Calculated properties

According to r2SCAN+D3(BJ), Ag_Bi in tetradymite-type Bi₂Se₂Te (sublattice concentration 1/14) has an a of 4.213 Å, a c lattice constant of 29.37 Å, a doped-site bond distance d_avg, averaged over the 6 nearest neighbours of 2.924 Å and a volume change per atom of -2.973 %.

At the rVV10 level, Vac_Br[0] (2-fold site) in TaRbSBr₄ (#5) (28-atom host supercell, chemical potentials taken from the elemental phases) shows a formation enthalpy of 2.93 eV.

According to PBEsol, Pu₂SOF₂ (#115) (remark: doubtful: the result may have an error that comes from the set-up or the analysis) has a maximum site-projected spin moment of 4.527 μ_B.

At the EAM (force field) level, Al₂Cu₃Au(0 0 1) surface (#141) (t_film = 23.0 Å) shows a surface energy σ of 1.23 J m⁻².

According to LDA, the (100) surface of AgIn5Sb (I4mm) (8.2 Å film) (remark: doubtful: the cells may differ in a second way, such as a distortion that only some of them made, so their differences needn't come from the stated change) has a vacuum work function of 4.13 eV.

According to HISS, K₂SbBr₅(1 0 0) surface (#5) (t_film = 11.8 Å) has an electron affinity χ of 3.53 eV.

At the r2SCAN+D3(BJ) level, Ba_Mg in VMgI₄ (#166) (sublattice concentration 1/4) shows an a of 4.228 Å, a c lattice constant of 41.20 Å, a doped-site bond distance d_avg, averaged over the 6 nearest neighbours of 3.246 Å and a volume change per atom of 6.191 %.

At the WC level, the (11-20) surface of Co3Al (P-6m2) (5.1 Å film) (remark: doubtful: it includes the strain energy of another functional's geometry) shows a surface energy σ of 2.78 J m⁻².

According to PBEsol, Pt₂V₅Ti (#115) has a heat of formation of -0.50 eV per atom.

According to r2SCAN, Zn₂Hg₂CdSe₅(1 0 0) surface (#119) (t_film = 4.2 Å) has a surface energy σ of 0.25 J m⁻².

At the LDA level, ZnNiAs(0 0 1) surface (#129) (t_film = 22.1 Å) shows a calculated band gap E_g of 0.00 eV.

According to MACE-MPA-0 (machine-learned potential), Te_Sb in InCa₃NSb₂ (#71) (sublattice concentration 1/10) has a substitutional energy of -1.56 eV.

At the HSE06 level, Nb₁₂Se₃S (#202) (remark: doubtful: it includes the strain energy of another functional's geometry) shows a heat of formation of -0.27 eV per atom.

At the PBEsol level, the (110) surface of FeCoPt (I4mm) (9.5 Å film) shows a vacuum work function of 5.03 eV.

According to HSE06, Au substituting for Ag (14-fold site) in LaAg8Cu4 (C2/m) (1 in 16) has an electronic DOS in a window of about ±0.4 eV centered on the Fermi energy of 0.295 states/eV per atom.

At the HSE06 level, IrSr₂N₂ (#139) shows an electronic DOS in a window of about ±0.2 eV centered on the Fermi energy of 0.565 states/eV per atom.